Simulation summary

At the TASK on r2SCAN geometries level, R3m-phase InGaZnO4 doped on the Ga site at W/(W + Ga) = 11.1 at.% (1.4×10²¹ W atoms/cm³) (ordered uncharged dopants of point symmetry m, crystal with separate gallium and zinc layers, r2SCAN-optimized lattice of the undoped material, spin-orbit effects ignored) (remark: not checked against measurements; another form is close in energy, and other methods may prefer it) shows a calculated mean energy of the majority-spin W d level in the gap (above the valence band edge) of 2.48 eV, a calculated bottom of the majority-spin W d level in the gap (above the valence band edge) of 2.46 eV, a calculated top of the majority-spin W d level in the gap (above the valence band edge) of 2.49 eV, a filling of the majority-spin W d level in the gap of 100 % and a share on W of the majority-spin W d level in the gap of 71 %.

At the LAK on r2SCAN geometries level, SnO2 (P42/mnm) with W on 4.17% of the Sn sites (1.1×10²¹ cm⁻³) (periodic array of neutral dopants, at the undoped r2SCAN lattice, no spin-orbit coupling) (remark: not checked against measurements; dopant states pin the Fermi level, so the carrier count is an estimate) shows a calculated mean energy of the majority-spin W d level in the gap (above the valence band edge) of 1.67 eV, a calculated bottom of the majority-spin W d level in the gap (above the valence band edge) of 1.67 eV, a calculated top of the majority-spin W d level in the gap (above the valence band edge) of 1.68 eV, a filling of the majority-spin W d level in the gap of 100 % and a share on W of the majority-spin W d level in the gap of 72 %.